Computed values

[r²SCAN+rVV10] a-TiO2, reaction Ti-O + CH3OH → Ti-OCH3 + H-O of one molecule with one Ti-O bond, scission of a representative 1.97 Å bond, with 6 O around the attacked titanium and 3 Ti around the leaving oxygen, whose other bonds lie 102° and 145° from it (remark: this method missed its lab check on reaction energies; a learned potential made the glass; other bonds change too; the search is unsure in glasses with a metal; the attacked bond doesn't fully break): free energy of reaction (each gas at 1 bar, 25 °C) = 3.42 eV, free energy of reaction (each gas at 1 bar, 400 °C) = 4.22 eV, free energy of reaction (each gas at 1 bar, 900 °C) = 5.25 eV
[HSE06 on r²SCAN geometries] Ga-Zn-O in the amorphous phase (Ga:Zn at. ratio 1:1), Zn atom (bonded to 4 O; 3.58 Å from the defect) at interstitial H (charge -1; as H on metal; nearest metals Zn at 1.6 Å, Zn at 1.8 Å, Ga at 2.8 Å, Zn at 2.9 Å and Zn at 2.9 Å) (remark: such values missed their lab check; a learned potential made the glass; usually not the lowest form at this charge): quadrupole coupling C_Q of ⁶⁷Zn = -28.3 MHz